First-principles data

compound, space group, system, method, remark, result
monoclinic ZrO2, -, "substitutional Cu on the Zr site, charge state -3", r2SCAN, such values missed their lab check, "initial-state O 1s core-level binding energy shift relative to the pristine crystal for an atom 1.9 Å from the defect center -0.65 eV; initial-state O 1s core-level binding-energy shift relative to the perfect crystal (single atom 2.0 Å from the defect center, lower value of the 2 inequivalent sites at that distance) -0.70 eV; initial-state ΔE_B(O 1s) w.r.t. perfect crystal (one atom at r = 2.0 Å from defect center, higher-valued of 2 site types at this r) -0.57 eV; initial-state O 1s core-level binding energy shift relative to the pristine crystal for an atom 2.5 Å from the defect center -1.03 eV; initial-state O 1s core-level binding-energy shift relative to the perfect crystal (single atom 2.9 Å from the defect center, lower value of the 2 inequivalent sites at that distance) -1.05 eV; initial-state ΔE_B(O 1s) w.r.t. perfect crystal (one atom at r = 2.9 Å from defect center, higher-valued of 2 site types at this r) -0.90 eV"
"aqueous cleavage of the Sn-O bond of Sn(OH)3-OIn(OH)2(H2O) (a cluster model of an oxide of In, Ga, Zn or Sn, such as IGZO or ITO) by water", -, "3 extra explicit H2O, pure water, hydrolysis reaction", ωB97M-V/SMD//B3LYP-D4, "this method missed its lab check; includes the metal's uptake of water; the metal may hold too few waters; forms with a further bridge, which can be much lower, were left out", ΔG(separated reactants → reactant complex) at 25 °C -95.3 kJ mol⁻¹; free energy barrier to Sn–O bond breaking measured from the isolated reactants at 25 °C -44.0 kJ mol⁻¹; ΔG of the product complex vs. separated reactants (25 °C) -48.5 kJ mol⁻¹
an isolated pair of neutral Ti and Au atoms, -, "lowest electronic state found, relative to the separate atoms", scalar-relativistic Hartree-Fock, not checked against measurements, interaction potential at an internuclear distance of 1.3 Å 43.71 eV; interaction potential at an internuclear distance of 1.4 Å 29.17 eV; interaction potential at an internuclear distance of 1.5 Å 19.71 eV; interaction potential at an internuclear distance of 1.6 Å 13.27 eV; interaction potential at an internuclear distance of 1.8 Å 5.749 eV; interaction potential at an internuclear distance of 2 Å 1.863 eV
otherwise clean (10-10)-oriented AlN surface, -, "reaction In(CH3)3(g) + NH2* → NH(In(CH3)2)* + CH4(g) (exchange with a surface group; the two bonds swap partners) at a surface Al atom, H bonded to a neighbouring N, A = 1.23 nm² per cell", r2SCAN+rVV10, the reference surface relaxed to a lower form; the surface rearranged as it relaxed, transition-state Bader charge of the reacting N atom -1.82 e; transition-state Bader charge of the reacting H atom 0.32 e; transition-state Bader charge of the reacting In atom 1.43 e; transition-state Bader charge of the reacting C atom -0.38 e
α-cristobalite SiO2(101) surface with 4.9 F atoms per nm², -, "surface F atom (bonded to Si, and to Al of the adsorbate; 0.4 Å below the adsorbate-free surface's top heavy atom) beside intact adsorbed AlCl3, adsorption density 0.61 nm⁻²", r2SCAN on r2SCAN+rVV10 geometries, -, "Bader atomic charge q(F) in the electronic ground state -0.89 e; Bader atomic charge q(F) in the core-hole final state, hole charge counted -0.09 e"
aqueous cleavage of the Si-O bond of Si(OH)3-OSO2OH (a cluster model of SiO2 in sulfuric acid) by water, -, "associative pathway in pure water, 3 extra explicit H2O", ωB97M-V/SMD//B3LYP-D4, this method missed its lab check; the change with temperature is unreliable, Δ‡G at 80 °C (greatest increase from the reactants or any preceding local minimum) 38.6 kJ mol⁻¹; log10 of the Eyring rate constant per bond (s⁻¹) in pure water at 80 °C 7.2; Δ‡G at 160 °C (greatest increase from the reactants or any preceding local minimum) 40.2 kJ mol⁻¹; log10 of the Eyring rate constant per bond (s⁻¹) in pure water at 160 °C 8.1
GaAs, F-43m, "recoiling As atom, primary knock-on atom with 4 bonds to Ga, given 17.2 eV of kinetic energy along [0.32 -0.48 1], 26° from head-on with a bonded neighbor, aimed 1.1 Å wide of the Ga atom 2.2 Å ahead, one 144-atom simulation at 0 K", r2SCAN molecular dynamics, -, E_pot(t = 6.42 fs) − E_pot(perfect crystal) 1.26 eV; E_pot(t = 8.17 fs) − E_pot(perfect crystal) 2.12 eV; E_pot(t = 11.87 fs) − E_pot(perfect crystal) 4.59 eV; E_pot(t = 18.4 fs) − E_pot(perfect crystal) 7.53 eV; E_pot(t = 26.78 fs) − E_pot(perfect crystal) 5.35 eV; E_pot(t = 39.86 fs) − E_pot(perfect crystal) 6.53 eV
YAu, Cmcm, axes a < c < b, r2SCAN, -, lattice constant a 3.739 angstrom; b 10.977 angstrom; c lattice constant 4.636 angstrom
NH2/NH-terminated β-Si3N4(0001) with 6.0 NH2 nm⁻² and 6.0 NH nm⁻², -, "N atom (in Cl2H2NSi; bonded to 2 H and Si; donating an H bond to N) of the adsorbed product of the step N-SiCl3* + NH3 → N-SiCl2(NH2)* + HCl (earlier: SiCl4 binds at N-H and loses Cl as HCl), adsorption density 0.67 nm⁻²", PBEsol ΔSCF on r2SCAN+rVV10 geometries, not checked against measurements; the product may have lower forms, N 1s binding energy shift relative to N bonded to 3 H in gas-phase NH3 -2.91 eV
cubic Y2O3, -, "complex formed by an O interstitial and an O interstitial, charge -2, atom: Y with 7 O at 2.16 to 2.48 Å, 2.2 Å from the defect", r2SCAN ΔSCF, "such values missed their lab check, which had only other elements", Y 3d core-level shift relative to the same site in the perfect crystal -0.92 eV; Y 3d core-level binding energy shift relative to the average over Y sites in the perfect crystal -0.95 eV; initial-state Y 3d binding-energy shift with respect to the corresponding site in the pristine crystal -0.91 eV; screening contribution to the Y 3d binding-energy shift with respect to the corresponding site in the pristine crystal -0.01 eV
NHNH(ads) → NHN(ads) + H(ads) on the Mo(110) surface, -, -, optB88-vdW//rev-vdW-DF2, not checked against measurements, "energy change of the surface reaction, each species adsorbed on its own -0.47 eV"
diamond cubic Si, Fd-3m, "complex formed by the C interstitial and a substitutional Zn atom, charge -1, spin 1/2, about C2v symmetry, nucleus: Si with 4 Si at 2.37 to 2.46 Å, 3.84 Å from the atom with the most spin, mean of 2 alike", HSE06, "a lower, rearranged state exists; the isotropic part lacks core polarization", weakest principal silicon-29 hyperfine coupling 6.40 MHz; intermediate-magnitude principal value of the ²⁹Si hyperfine tensor 6.47 MHz; ²⁹Si A-tensor eigenvalue of greatest magnitude 6.57 MHz
bare Cu(111), -, "RuO4 adsorbed on a full inhibitor layer of benzotriazole (bound by benzotriazole → C6H4N3* + ½ H2; 4.7 per nm²), 1.48 nm² cell, gas at 10 Pa", transition-state theory on optB88-vdW//r2SCAN+rVV10, "not checked against measurements; it binds more strongly between the inhibitors; the adsorbed precursor is ionized, so this holds only at about one per cell; with estimated vibrations", "log10 θ_eq of the intact molecule at 250 °C, neglecting reactions -4.9"
La2PI2, P-3m1, r2SCAN structure, r2SCAN, "without dispersion, so weakly bound layers or chains may lie too far apart", "ballistic-limit conductance per cross-sectional area, current crossing the (0001) plane 0.0273 ×10¹⁵ S/m²; ballistic-limit conductance per cross-sectional area, current crossing the (10-10) plane 0.248 ×10¹⁵ S/m²; ballistic-limit conductance per cross-sectional area, current crossing the (11-20) plane 0.251 ×10¹⁵ S/m²; ballistic-limit conductance per cross-sectional area, current crossing the (10-11) plane 0.236 ×10¹⁵ S/m²"
one F atom replacing one O atom in amorphous In-Ga-Zn oxide (In:Ga:Zn atomic ratio 1:1:2), -, "O position with first-shell Zn at 1.92, 1.95 Å and In at 2.11 Å in the undefected host, E_F at the CB minimum, (1/2)F2 and (1/2)O2 as energy references", r2SCAN, a learned potential made the glass; not checked against measurements; one site in one model, formation energy at charge +1 -1.22 eV
O-vacancy defect in a-InGaZnO4 cooled at 3 K ps⁻¹, -, "number of atoms: 168, sample index: 7", DD-PBE0, a learned potential made the glass; not checked against measurements, energy separation E_C − E_T for the +2/0 transition between the lowest-energy sites of the two charge states 0.53 eV
the gas-phase dissociative ionization e⁻ + GaMe2(acac) → GaMe2 + acac⁺ (rearranged) + 2 e⁻, -, acac: acetylacetonato, PBE0-D3(BJ)//ωB97X-D3(BJ), not checked against measurements, thermodynamic threshold (T = 0 K) 12.94 eV
SiClI → SiCl + I (gas phase), -, -, B2GP-PLYP-D3(BJ)//ωB97X-D3(BJ), not checked against measurements, energy required to break the bond at T = 0 K 2.93 eV
Al/Co-terminated CoAl(110) with adsorbed AlH3, -, -, rev-vdW-DF2, -, ZPE change on adsorption 0.05 eV; net QTAIM charge on the adsorbate 0.41 e; ΔΦ_ads at an area of 0.91 nm² per adsorbate -0.10 eV; top harmonic vibrational frequency of the adsorbed species 1907 cm^-1
H at the Σ9 symmetric tilt GB in fcc Rh with boundary plane (221) and tilt axis [1-10], -, "at interstitial sites, 2.31 atoms nm⁻² of solute", r2SCAN, -, "min. H-Rh interatomic distance, d_min 1.86 angstrom; hydrogen solute charge by Bader partitioning -0.09 e; expansion normal to the boundary relative to the clean boundary 0.04 angstrom"
gas-phase DEA pathway of ZrCl3(NH2) with ZrCl3⁻ as the ionic fragment and NH2 as the neutral fragment, -, -, ωB97M-V//ωB97X-D3(BJ), not checked against measurements; a ground state's spin is unsure, thermodynamic threshold (T = 0 K) 2.81 eV
diffusion of H along the coincidence interface between Rh(111) and Ti-terminated TiN(111), -, "16:13 coincidence cell, rotation angle 13.9°, TiN strained by -0.4% and -0.4%", PBEsol, the same calculation in r2SCAN missed its lab check; an idealized interface, "sum of migration energy along [-101] and any defect formation energy 0.60 eV; sum of migration energy along [1-21] and any defect formation energy 0.60 eV; activation energy difference relative to bulk diffusion, along the easiest direction 0.12 eV; lowest grain-boundary diffusion activation energy relative to bulk, including the segregation energy -0.20 eV"
amorphous Ga-Zn oxide (Ga:Zn = 2:1), -, "O atom (neighbours Ga at 1.89 Å (which has 4 O), Ga at 1.91 Å (4 O), Ga at 1.96 Å (4 O); 1.65 Å from the defect) at an O vacancy (charge +1; the missing O was bonded to 3 Ga; nearest metals Ga at 1.6 Å, Ga at 1.8 Å, Ga at 1.9 Å, Ga at 3.3 Å and Zn at 3.5 Å)", HSE06 on r2SCAN geometries, not checked against measurements; a learned potential made the glass; it may ionize in a larger cell; this form is never the stable one in HSE06, isotropic component of the ¹⁷O hyperfine tensor -156 MHz; principal ¹⁷O HFCC (smallest in magnitude) -146 MHz; oxygen-17 principal hyperfine parameter A of intermediate magnitude -147 MHz; principal value of A(¹⁷O) with the largest magnitude -176 MHz
tetragonal (P4mm) PbTiO3(001) sandwiched between short-circuited Pt(001) electrodes, -, "17 cation planes thick, ending in PbO, fcc Pt strained to fit the film, abrupt single-domain model, with La in place of all the outermost cations at its top interface, polarized away from the top interface, at the interface that the polarization points toward", r2SCAN+rVV10, not checked against measurements, "areal density of Pb(film)–Pt(electrode) contacts 6.6 per nm²; minimum d(Pb–Pt) across the interface (film Pb, electrode Pt) 2.67 angstrom; mean contact distance between the film's lead and the electrode's platinum atoms 2.67 angstrom"